Q: What does ωB97X-D3(BJ) give for gaseous GeCl2(OH) (name: dichloro(hydroxo)germanium)?
A: The Hirshfeld spin population on the hydroxo ligand is 0.12.